DFT results

| crystal | symmetry | functional | remark | result |
|---|---|---|---|---|
| CuPt2FeO4 | C2/m | PET-OMat-S (machine-learned potential) | doubtful: it relaxed to a cell whose proportions differ from the given one's by over 8% | polycrystalline shear modulus in the Voigt-Reuss-Hill approximation 64.34 GPa; VRH Young's modulus 169.1 GPa |
| PtPd2NiGe4 | Pm | PET-OMat-S (machine-learned potential) | - | polycrystalline shear modulus in the Voigt-Reuss-Hill approximation 44.52 GPa; VRH Young's modulus 119.4 GPa |
| Ag2GaAlS4 | Aem2 | SevenNet-l3i5+D3(BJ) (machine-learned potential) | - | polycrystalline shear modulus in the Voigt-Reuss-Hill approximation 13.73 GPa; VRH Young's modulus 38.54 GPa; highest Γ-point phonon frequency of the simulation cell 469.4 1/cm; energy relative to the I-4 ordering 64.74 meV atom⁻¹ |
| Hg5SeTe4 | I-4 | PET-OMat-S+D3(BJ) (machine-learned potential) | - | polycrystalline shear modulus in the Voigt-Reuss-Hill approximation 13.30 GPa; VRH Young's modulus 35.87 GPa; second-order elastic constant C11 53.60 GPa; second-order elastic constant C12 29.72 GPa; second-order elastic constant C13 34.87 GPa; second-order elastic constant C33 49.96 GPa |